formula  case  method  remark  O 1s BE shift (initial state only) vs. mean O BE of the defect-free film [eV]  ΔEB(O 1s, initial state) with respect to the same site in the defect-free cell [eV]
low-density amorphous InGaZnO₄ (4.75 g/cm³)  O atom (bonded to 2 In and 2 Zn; 2.89 Å from the defect) at interstitial H (charge +1; as a hydroxyl; nearest metals In at 2.6 Å, In at 2.7 Å, Zn at 3.0 Å, Zn at 3.6 Å and Zn at 3.8 Å)  r²SCAN  not checked against measurements; a learned potential made the glass; without the cell's charged background, about 0.2 eV higher per unit of positive charge; with the core hole its sign may differ  0.17  0.36